{"compound": "AlCuTe2", "space_group": "P-3m1", "method": "PBEsol", "DOS near EF (about ±0.4 eV) [states/eV per atom]": 0.300}
{"compound": "Co2Nb", "space_group": "Fd-3m", "system": "vanadium incorporated on the Nb sublattice, 1 of 8 replaced", "method": "PBEsol", "DOS near EF (about ±0.4 eV) [states/eV per atom]": 1.528, "spin polarization P close to the Fermi level [%]": 1.14, "maximum local spin moment [μB]": 0.561}
{"compound": "Mg6Cu16Si7-type Ni16Mn6Ge7", "system": "Pb incorporated on the Ge sublattice (site 1 of 2), 1 of 7 replaced", "method": "vdW-DF2", "DOS near EF (about ±0.4 eV) [states/eV per atom]": 0.654, "total magnetic moment per cell [μB]": 23.72, "maximum local spin moment [μB]": 3.735}
{"compound": "TaHfC2", "space_group": "P4/mmm", "method": "WC", "DOS near EF (about ±0.4 eV) [states/eV per atom]": 0.246}
{"compound": "Ti2GeSi3", "space_group": "C2", "system": "neutral Si vacancy defect (next to 2 Ge, 3 Si and 5 Ti), 36-atom host supercell", "method": "r2SCAN", "DOS near EF (about ±0.4 eV) [states/eV per atom]": 0.415}
{"compound": "Pd4SiGe3", "space_group": "Pm", "method": "MS2", "DOS near EF (about ±0.4 eV) [states/eV per atom]": 0.266}
{"compound": "IrCoCuAl3", "space_group": "P4mm", "system": "neutral Co-on-Al antisite (next to 6 Al, 4 Co and 4 Ir), 24-atom cell", "method": "LAK", "DOS near EF (about ±0.4 eV) [states/eV per atom]": 0.258, "spin polarization P close to the Fermi level [%]": -19.40, "maximum local spin moment [μB]": 2.148}
{"compound": "SnSi3CGe3", "space_group": "R3m", "method": "r2SCAN", "DOS near EF (about ±0.4 eV) [states/eV per atom]": 0.037}